## α-Al2O3, Hf_{Al}-H_{i} associate, charge +1, spin 1/2, about C1 symmetry, nucleus: O with 3 Al at 1.85 to 2.00 Å and 1 Hf at 1.99 Å, 2.33 Å from the atom with the most spin
DFT-HSE06 results
remark: this charge is never the stable one
principal component of A(¹⁷O) with the smallest absolute value: 0.58 MHz
oxygen-17 hyperfine interaction tensor eigenvalue with the middle absolute value: 0.81 MHz
¹⁷O principal hyperfine coupling constant (largest in magnitude): -11.7 MHz
core correction A_1c to the ¹⁷O Fermi-contact hyperfine coupling: 2.88 MHz

## m-HfO2, Ba_{Hf}-W_{Hf} associate, charge +1, spin 1/2, about C1 symmetry, nucleus: O with 3 Hf at 2.05 to 2.12 Å, 2.65 Å from the atom with the most spin
DFT-HSE06 results
remark: a lower, rearranged state exists
principal component of A(¹⁷O) with the smallest absolute value: -2.24 MHz
oxygen-17 hyperfine interaction tensor eigenvalue with the middle absolute value: -2.38 MHz
¹⁷O principal hyperfine coupling constant (largest in magnitude): -14.9 MHz
core correction A_1c to the ¹⁷O Fermi-contact hyperfine coupling: 3.31 MHz